DFT results

According to PBEsol, a neutral titanium-on-tantalum antisite in orthorhombic HfTi2TaN4 (Pmm2) (32-atom simulation cell) has a DOS within ~0.4 eV of EF of 0.389 states/eV per atom. According to HSE06, the (10-11) surface of hexagonal Pt (platinum) (P63/mmc) (film 8.6 angstroms in thickness) has a calculated bandgap of 0.00 eV. As measured, bulk Pt (Fm-3m) has a band gap of 0 eV (a metal, no gap). According to PBEsol, monoclinic Ta2NbIn2Se6 (C2) has a DOS within ~0.4 eV of EF of 0.326 states/eV per atom. According to r2SCAN, monoclinic Mn2CoIrNi5 (Cm) (remark: doubtful: two programs disagree under PBEsol) has an absorption index k at 589 nm of 4.107. According to HISS, tetragonal Nb3B2(101) surface (P4/mbm) (film 5.8 angstroms in thickness) has an E_vac − EF of 3.64 eV. Experimentally, Nb3B2 (P4/mbm) has a work function of 3.35 eV (extrapolated to 0 K from linear high-temperature dependence). According to PBEsol, monoclinic Mg4Co (C2/c) has a magnetic moment of 0.18 μB/atom. At the HSE06 level, the (100) surface of Co3Pt4Ni2 (C2/m) (7.8 Å film) shows an E_vac − EF of 4.36 eV. At the PBEsol level, a (11-20) slab of CaLaPd4Ga2 (≈9 Å thick, Ca → Mg substitution at the outermost Ca sites) shows a calculated bandgap of 0.00 eV. According to TM, a neutral Ni-on-Pt antisite in Fe3PtNi4 (I4/mmm) (32-atom cell) has a DOS within ~0.4 eV of EF of 0.782 states/eV per atom, a near-EF spin polarization of -59.63 %, a total magnetization of the cell of 47.63 μ_B and a largest single-site spin moment (m_max) of 2.906 μ_B. At the PBEsol level, Cd substituting for Nb in NbTe4 (C2/c) (1 in 6) shows an a-axis lattice constant of 9.158 Å, a lattice parameter b of 9.165 Å, a lattice constant c of 6.955 Å, a ⟨d⟩ from the doped site to its 8 NNs of 3.052 Å and a change in cell volume per atom of 1.795 %. At the PBEsol level, monoclinic MnFe5Ni6(100) surface (C2/m) (film 12.2 angstroms in thickness) shows a surface energy γ of 2.56 J m-2. At the PET-OMAD-S (machine-learned potential) level, triclinic Al3Ga3P5As (P1) shows a vL (polycrystal) of 6.209 km/s, a speed of sound (shear waves, polycrystal) of 3.495 km/s and a Debye temperature from elastic constants of 421.7 K. According to r2SCAN+D3(BJ), the (100) surface of Pd3Au8 (C2/m) (8.6 Å film) has an E_vac − EF of 5.19 eV. According to SG4, orthorhombic Pd3Ge(010) surface (Pnma) (film 3.9 angstroms in thickness) (remark: doubtful: it includes the strain energy of another functional's geometry) has a surface energy γ of 1.83 J m-2. According to rVV10, phosphorus at the oxygen position (site 2 of 3) in monoclinic SO3 (sulfur trioxide) (P21/c) (1-in-24 replacement) (remark: doubtful: the cells may differ in a second way, such as a distortion that only some of them made, so their differences needn't come from the stated change) has a substitutional energy of 3.84 eV. At the vdW-DF3-opt1 level, the (010) surface of monoclinic K2Ti2O5 (potassium dititanate) (C2/m) (film 7.5 angstroms in thickness) (remark: doubtful: it includes the strain energy of another functional's geometry) shows a surface energy γ of 0.69 J m-2.